wet etching of the Si-N bond in SiF<sub>2</sub>-NH of the ring cluster SiF<sub>2</sub>NH(SiH<sub>2</sub>NH)<sub>3</sub> (silicon nitride model) by HF and H<sub>3</sub>O⁺, with 3 extra water molecules treated explicitly, 1 mol L⁻¹ preassembled etchant, via an associative pathway by LC-ωPBE-D3(BJ)/SMD//B3LYP-D4 (remark: this method missed its lab check) → reactant-complex free energy at 25 °C, referenced to the free reactants 16.6 kJ/mol, Gibbs energy change at 25 °C on going from the separated reactants to transition state 1 (Si-F formation accompanied by 2 H transfers) 33.6 kJ/mol, G(first intermediate, adduct) − G(separated reactants) at 25 °C -1.4 kJ/mol, Gibbs free energy of the second intermediate (adduct) relative to the separated reactants at 25 °C -21.5 kJ/mol, free energy of the product complex with respect to the isolated reactants at 25 °C -77.8 kJ/mol
splitting of Zn(OH)(H<sub>2</sub>O)<sub>2</sub>-OZn(OH)(H<sub>2</sub>O)<sub>2</sub> at the Zn-O linkage by aqueous H<sub>3</sub>PO<sub>4</sub> etchant (cluster model for IGZO, ITO and other In, Ga, Zn or Sn oxides), pathway with the entering group first bound to the metal, at 1 M etchant with 3 more explicit waters by ωB97M-V/SMD//B3LYP-D4 (remark: this method missed its lab check; includes the metal's uptake of water; the metal may hold too few waters; forms with a further bridge, which can be much lower, were left out) → reactant-complex free energy at 25 °C, referenced to the free reactants -69.4 kJ/mol, activation free energy from the separated reactants to the first transition state (Zn–O bond formation) at 25 °C -64.4 kJ/mol
the aqueous cleavage of the Zn-Se bond of Zn(OH)(H2O)2-SeH (a cluster model of ZnSe) by water, 3 further explicit waters, in pure water, hydrolysis by r2SCAN-D4/SMD//B3LYP-D4 (remark: this method missed its lab check; includes the metal's uptake of water; the metal may hold too few waters) → reactant-complex free energy at 25 °C, referenced to the free reactants -19.4 kJ/mol, free energy change from the separate reactants to the Zn-Se bond-breaking transition state at 25 °C 31.8 kJ/mol, free energy of the product complex with respect to the isolated reactants at 25 °C 26.4 kJ/mol
aqueous-phase scission of the zinc–selenium bond in Zn(OH)(H<sub>2</sub>O)<sub>2</sub>-SeH (a molecular model for ZnSe) by H<sub>3</sub>PO<sub>4</sub>, pathway with the entering group first bound to the metal, at 1 M etchant with 3 more explicit waters by ωB97M-V/C-PCM//B3LYP-D4 (remark: this method missed its lab check; includes the metal's uptake of water; the metal may hold too few waters) → reactant-complex free energy at 25 °C, referenced to the free reactants -50.5 kJ/mol, activation free energy from the separated reactants to the first transition state (Zn–O bond formation) at 25 °C -40.5 kJ/mol, Gibbs free energy of the intermediate (bond intact, new non-water ligand on the metal) relative to the separated reactants at 25 °C -63.6 kJ/mol, G(TS2) − G(separated reactants) for the Zn–Se bond-breaking step at 25 °C -16.9 kJ/mol, free energy of the product complex with respect to the isolated reactants at 25 °C -31.0 kJ/mol
the aqueous oxidation of the Si-H bond of SiH-H on an edge of a ten-atom cage cut from silicon and capped with H, as on a (100) face (a cluster model of silicon) by H2O2 with HCl, 3 further explicit waters, etchant at 1 mol/L, its parts already together, one-step oxidation by ωB97M-V/C-PCM//B3LYP-D4 (remark: this method missed its lab check) → reactant-complex free energy at 25 °C, referenced to the free reactants 35.5 kJ/mol, free energy of the product complex with respect to the isolated reactants at 25 °C -394.7 kJ/mol
cleavage of the Si–C bond in Si(OH)<sub>3</sub>-CH<sub>2</sub>Si(OH)<sub>3</sub> (model cluster for SiC or SiCO) by aqueous HF<sub>2</sub>⁻, with 3 extra explicit water molecules and 1 M etchant, via an associative route by r2SCAN-D4/SMD//B3LYP-D4 (remark: this method missed its lab check) → reactant-complex free energy at 25 °C, referenced to the free reactants -5.6 kJ/mol, activation free energy from the separated reactants to the first transition state (Si–F bond formation) at 25 °C 44.4 kJ/mol, Gibbs free energy of the intermediate (adduct) relative to the separated reactants at 25 °C 22.0 kJ/mol, ΔG‡(TS2) with respect to the separated reactants for Si–C scission with H transfer at 25 °C 117.7 kJ/mol, free energy of the product complex with respect to the isolated reactants at 25 °C -109.6 kJ/mol
rupture of the Si–N bond of Si(CH<sub>2</sub>SiH<sub>3</sub>)(OH)<sub>2</sub>-NHSiH<sub>3</sub> (a molecular model of SiCN) in water on attack by HO<sub>2</sub>⁻ (whose O–O linkage stays intact), with 3 extra explicit water molecules and 1 M etchant, via an associative route by ωB97M-V/SMD//B3LYP-D4 (remark: this method missed its lab check) → reactant-complex free energy at 25 °C, referenced to the free reactants -7.9 kJ/mol, activation free energy from the separated reactants to the first transition state (Si–O bond formation) at 25 °C 28.8 kJ/mol, G(first intermediate, adduct) − G(separated reactants) at 25 °C 17.0 kJ/mol, free energy of the hydrogen-transfer transition state TS2 with respect to the isolated reactants at 25 °C 51.7 kJ/mol, Gibbs free energy of the second intermediate (adduct) relative to the separated reactants at 25 °C 25.5 kJ/mol, Gibbs energy ΔG at 25 °C of transition state 3 (silicon–nitrogen bond cleavage accompanied by hydrogen transfer) referenced to infinitely separated reactants 34.2 kJ/mol
the aqueous cleavage of the Si-O bond of Si(OH)3-OC(O)CH3 (a cluster model of deposited SiO2) by water (helped by H3PO4), 3 further explicit waters, etchant at 1 mol/L, associative path by r2SCAN-D4/SMD//B3LYP-D4 (remark: this method missed its lab check) → reactant-complex free energy at 25 °C, referenced to the free reactants 3.9 kJ/mol, G(first intermediate, adduct) − G(separated reactants) at 25 °C 29.6 kJ/mol, Gibbs free energy of the second intermediate (adduct) relative to the separated reactants at 25 °C 23.3 kJ/mol, TS3 free energy vs. free reactants (Si-O bond rupture, 25 °C) 35.7 kJ/mol, free energy of the product complex with respect to the isolated reactants at 25 °C -15.4 kJ/mol
aqueous cleavage of the Si-Si bond of SiF2-Si on an edge of a ten-atom cage cut from silicon and capped with H, as on a (100) face (a cluster model of silicon) by acid hydrolysis with H3O⁺, with 3 extra explicit water molecules and 1 M etchant, via an associative route by ωB97M-V/SMD//B3LYP-D4 (remark: this method missed its lab check; probably too high, as the hydronium must stay beside the bond) → reactant-complex free energy at 25 °C, referenced to the free reactants 38.9 kJ/mol, G(first intermediate, adduct) − G(separated reactants) at 25 °C 66.4 kJ/mol, Gibbs free energy of the second intermediate (adduct) relative to the separated reactants at 25 °C 84.1 kJ/mol, Gibbs free energy of intermediate 3 (bond cleaved, new group on the central atom) relative to the separated reactants at 25 °C 120.2 kJ/mol, free energy of the product complex with respect to the isolated reactants at 25 °C -49.4 kJ/mol
splitting of the germanium model compound Ge(GeH<sub>3</sub>)(OH)F-GeH<sub>3</sub> at the Ge-Ge bond by the OH⁻ anion in water, with 3 extra explicit water molecules and 1 M etchant, via an associative route by LC-ωPBE-D3(BJ)/SMD//B3LYP-D4 (remark: this method missed its lab check) → reactant-complex free energy at 25 °C, referenced to the free reactants 5.7 kJ/mol, ΔG at 25 °C from the separated reactants to the first transition state (Ge–O bond formation with hydrogen transfer) 28.3 kJ/mol, G(first intermediate, adduct) − G(separated reactants) at 25 °C -7.5 kJ/mol, ΔG<sub>TS2</sub> (Ge-Ge breaking, T = 25 °C, relative to the free reactants) 69.4 kJ/mol, Gibbs free energy of the second intermediate (bond cleaved, new group on the central atom) relative to the separated reactants at 25 °C 62.3 kJ/mol, TS3 free energy referenced to the free reactants (H transfer, 25 °C) 77.5 kJ/mol
Si-Ge bond oxidation in an aqueous medium with HO<sub>2</sub>⁻ as the oxidant (SiGe represented by a SiF<sub>3</sub>-Ge(GeH<sub>3</sub>)<sub>3</sub> cluster), stepwise oxidative pathway, 1 M etchant, 3 added explicit waters by ωB97M-V/C-PCM//B3LYP-D4 (remark: this method missed its lab check) → reactant-complex free energy at 25 °C, referenced to the free reactants 23.2 kJ/mol, Gibbs free energy of the intermediate (adduct) relative to the separated reactants at 25 °C -63.5 kJ/mol, TS2 free energy at 25 °C referenced to infinitely separated reactants (Ge-O bond making, Si-Ge and O-O bond breaking, H transfer) -29.3 kJ/mol, free energy of the product complex with respect to the isolated reactants at 25 °C -519.5 kJ/mol
H<sub>3</sub>PO<sub>4</sub>-mediated Si–Ge bond hydrolysis in SiH<sub>3</sub>–GeH<sub>3</sub> (SiGe cluster model) in water, extra explicit H2O: 3, etchant: 1 mol/L, pathway: direct, no adduct by ωB97M-V/SMD//B3LYP-D4 (remark: this method missed its lab check) → reactant-complex free energy at 25 °C, referenced to the free reactants 28.8 kJ/mol, free energy of TS1 with respect to the isolated reactants at 25 °C (Si–O bond forming, Si–Ge bond breaking, hydrogen transfer) 120.1 kJ/mol, relative free energy of the post-cleavage intermediate carrying a new group on its center (25 °C, sum of isolated reactants set to zero) 108.1 kJ/mol, free energy of the product complex with respect to the isolated reactants at 25 °C -32.8 kJ/mol
OH⁻-mediated scission of the Si–O bond of the SiGe cluster model SiH<sub>2</sub>(GeH<sub>3</sub>)-OH in water, with 3 extra explicit water molecules and 1 M etchant, via an associative route by ωB97M-V/C-PCM//B3LYP-D4 (remark: this method missed its lab check) → reactant-complex free energy at 25 °C, referenced to the free reactants -16.2 kJ/mol, activation free energy from the separated reactants to the first transition state (Si–O bond formation) at 25 °C 35.1 kJ/mol, Gibbs free energy of the intermediate (adduct) relative to the separated reactants at 25 °C -6.8 kJ/mol, Gibbs free energy of TS2 (Si–O bond cleavage with H transfer) relative to the separated reactants at 25 °C 34.2 kJ/mol, free energy of the product complex with respect to the isolated reactants at 25 °C -16.9 kJ/mol
the aqueous cleavage of the Si-Si bond of SiH2(NH2)-SiH3 (a cluster model of silicon-rich nitride) by F⁻, 3 further explicit waters, etchant at 1 mol/L, associative path by ωB97M-V/C-PCM//B3LYP-D4 (remark: this method missed its lab check) → reactant-complex free energy at 25 °C, referenced to the free reactants 35.2 kJ/mol, activation free energy from the separated reactants to the first transition state (Si–F bond formation) at 25 °C 42.4 kJ/mol, G(first intermediate, adduct) − G(separated reactants) at 25 °C 34.1 kJ/mol, free energy of the hydrogen-transfer transition state TS2 with respect to the isolated reactants at 25 °C 47.8 kJ/mol, Gibbs free energy of the second intermediate (adduct) relative to the separated reactants at 25 °C 36.0 kJ/mol, ΔG‡ for Si-O bond formation via TS3 measured from the separated reactants at 25 °C 62.3 kJ/mol
the aqueous cleavage of the Si-N bond of Si(OSiH3)(NH2)2-NHSiH3 (a cluster model of silicon oxynitride) by HF2⁻ with NH4⁺, 3 further explicit waters, etchant at 1 mol/L, its parts already together, associative path by r2SCAN-D4/SMD//B3LYP-D4 (remark: this method missed its lab check) → reactant-complex free energy at 25 °C, referenced to the free reactants 13.2 kJ/mol, activation free energy from the separated reactants to the first transition state (Si–F bond formation) at 25 °C 18.9 kJ/mol, G(first intermediate, adduct) − G(separated reactants) at 25 °C -41.8 kJ/mol, Gibbs free energy of TS2 (2 H transfers) relative to the separated reactants at 25 °C -17.9 kJ/mol, Gibbs free energy of the second intermediate (adduct) relative to the separated reactants at 25 °C -33.3 kJ/mol, ΔG‡ for Si-F bond formation via TS3 measured from the separated reactants at 25 °C -6.6 kJ/mol
aqueous-phase scission of the aluminum–nitrogen bond in Al(OH)<sub>2</sub>(H<sub>2</sub>O)-NH<sub>2</sub> (a molecular model for AlN) by HF, pathway with the entering group first bound to the metal, at 1 M etchant with 3 more explicit waters by r2SCAN-D4/SMD//B3LYP-D4 (remark: this method missed its lab check; includes the metal's uptake of water; the metal may hold too few waters) → reactant-complex free energy at 25 °C, referenced to the free reactants -9.9 kJ/mol, ΔG at 25 °C from the separated reactants to the first transition state (Al–F bond formation with hydrogen transfer) 16.1 kJ/mol, Gibbs free energy of the intermediate (bond intact, new non-water ligand on the metal) relative to the separated reactants at 25 °C -40.1 kJ/mol, G(TS2) − G(separated reactants) for the Al–N bond-breaking step at 25 °C -6.8 kJ/mol, free energy of the product complex with respect to the isolated reactants at 25 °C -52.2 kJ/mol